Simulation summary

compound & system & theory & remark & result \\
\hline
unsupported (101) nanosheet comprising 2 cationic layers of t-HfO2 (P42/nmc) & indexed on a 3.6 × 3.6 × 5.2 Å cell, in-plane lattice relaxed, with areas as cut, bare & r²SCAN+rVV10 & not checked against measurements; the film left that phase as it relaxed, and what it became depends on the search & out-of-plane distance between metal-ion layers 1 and 2, numbered from each free surface and averaged over the two 3.051 Å \\
free-standing (100) slab of monoclinic (P21/c) ZrO2 with 6 cation layers & with 1 NH3 taken up on each face per 28 Å² cell & r²SCAN+rVV10 & not checked against measurements & out-of-plane distance between metal-ion layers 1 and 2, numbered from each free surface and averaged over the two 2.229 Å; out-of-plane distance between metal-ion layers 2 and 3, numbered from each free surface and averaged over the two 2.807 Å; out-of-plane distance between metal-ion layers 3 and 4, numbered from each free surface and averaged over the two 2.257 Å \\
unsupported (100) nanosheet comprising 8 cationic layers of t-Hf0.5Zr0.5O2 (P42/nmc) & indexed on a 3.6 × 3.6 × 5.2 Å cell, Hf and Zr in alternate planes, with 1 H2O taken up on each face per 37 Å² cell & r²SCAN+rVV10 & not checked against measurements; it may have no barrier to the lower form; sensitive to the arrangement of H; only metastable & out-of-plane distance between metal-ion layers 1 and 2, numbered from the termination with the higher vacuum level 1.636 Å; out-of-plane distance between metal-ion layers 2 and 3, numbered from the termination with the higher vacuum level 1.871 Å; out-of-plane distance between metal-ion layers 3 and 4, numbered from the termination with the higher vacuum level 1.770 Å; out-of-plane distance between metal-ion layers 4 and 5, numbered from the termination with the higher vacuum level 1.833 Å; out-of-plane distance between metal-ion layers 5 and 6, numbered from the termination with the higher vacuum level 1.701 Å; out-of-plane distance between metal-ion layers 6 and 7, numbered from the termination with the higher vacuum level 2.011 Å \\